We ran r2SCAN meta-GGA on HfTi2C3 (space group Immm) and found that its incompressibility is 252 GPa. We ran r²SCAN+rVV10 on PbLa2S4 (space group I-42d) and found that its incompressibility is 73 GPa. When Y3Ga3Si (space group Imm2) is calculated with r2SCAN meta-GGA, the incompressibility is 80 GPa. When Sr3Ag6Cd5 (space group Immm) is calculated with r2SCAN meta-GGA, the incompressibility is 52 GPa. When CaHoV2O6 (space group P2_1) is calculated with r²SCAN+U, the incompressibility is 195 GPa. We ran r2SCAN meta-GGA on Ca2Ga2GeO7 (space group P21) and found that its incompressibility is 94 GPa. When luzonite-type InGa3P4 (space group P-43m) is calculated with r²SCAN+rVV10, the incompressibility is 84 GPa. When Mg2CdZnS4 (space group Pmn2_1) is calculated with r2SCAN meta-GGA, the incompressibility is 64 GPa. When La4Cu2O (space group I4/mmm) is calculated with r2SCAN meta-GGA, the incompressibility is 63 GPa. We ran r2SCAN meta-GGA on Sr2Ca(BO3)2 (space group C2/m) and found that its incompressibility is 99 GPa. We ran r²SCAN+rVV10 on Bi4InSe7 (space group R-3m) and found that its incompressibility is 33 GPa. We ran r²SCAN+rVV10 on LiBSe2 (space group I-42d) and found that its incompressibility is 60 GPa.